| Compound | Symmetry | System | Method | Remark | Result |
|---|---|---|---|---|---|
| Ti2IrAl3 | P63/mmc | - | PBEsol+DMFT | - | largest long-lived d-shell local moment in the paramagnetic state 0.421 μB; largest instantaneous d-shell magnetic moment 1.667 μB |
| Sr2Pt4NiGe3 | P-4m2 | - | r²SCAN | - | formation energy from the elements -0.74 eV atom⁻¹ |
| CaV2O6 (calcium metavanadate) | C2/c | - | PBEsol | doubtful | directionally averaged hole effective mass (harmonic mean) 2.934 m0 |
| ZrGaSe | P4/nmm | P_{Se} center, site fraction 1/8 | SCAN | - | mean density of states in a window of roughly ±0.4 eV centred on EF 0.403 states/eV per atom |
| NiSeS | P213 | Pd_{Ni} center, site fraction 1/8 | optB88-vdW | - | mean density of states in a window of roughly ±0.4 eV centred on EF 0.682 states/eV per atom |
| TiNi3Al4 | I4/mmm | (100) surface, 7.7-Å-thick slab | PBEsol | - | surface energy σ 1.89 J/m^2 |
| Mg2Y | I41/amd | - | r²SCAN | - | unit-cell parameter a 4.759 Å; lattice parameter c 27.86 Å; density 2.896 g/cm^3; average nearest-neighbour interatomic distance 3.260 Å; minimum interatomic distance 3.259 Å |
| Ba2MgAu | P4/mmm | (110) surface, 11.4 Å film | r²SCAN | - | average nearest-neighbour interatomic distance 3.397 Å; film thickness measured between the outermost atomic centers 8.887 Å; minimum interatomic distance 3.267 Å |
| HfNi2Si2 | I4/mmm | La substituting for Hf, 1 in 5 | HSE12 | - | mean density of states in a window of roughly ±0.4 eV centred on EF 0.329 states/eV per atom |
| Ti4Co3Pd | R-3m | - | MACE-MPA-0 (machine-learned potential) | - | Hill shear modulus 17.87 GPa; VRH-averaged elastic modulus E 51.61 GPa; c11 197.5 GPa; c12 137.8 GPa; c13 123.1 GPa; c33 220.3 GPa |
| NiAs-type IrSn | - | Co_{Sn} center, 16.7% Co-doped | optB88-vdW | - | mean density of states in a window of roughly ±0.4 eV centred on EF 0.723 states/eV per atom; spin polarisation near the Fermi level -27.47 %; net magnetic moment of the simulation cell (spin only) 2.674 μB; maximum local spin moment 1.986 μB |
| RuN2 (ruthenium dinitride) | Pnnm | (001) surface, 4.0-Å-thick slab | HSE06 | - | computed band gap Eg 0.00 eV |
| K2P3 | Fmmm | P_{i}^{0} center, supercell size: 30 atoms, chemical potential limit: P-rich | r²SCAN | - | E_form 1.25 eV |
| ScNiCu | Cmcm | (100) surface, 5.9-Å-thick slab | r²SCAN | - | surface energy σ 1.75 J/m^2 |
| Pd2AuSnSb | P3m1 | Va_{Sb}^{0} center, supercell size: 30 atoms | HSE06 | - | mean density of states in a window of roughly ±0.4 eV centred on EF 0.282 states/eV per atom |
| TaNb3Al12 | P2/m | - | HISS | - | mean density of states in a window of roughly ±0.4 eV centred on EF 0.119 states/eV per atom |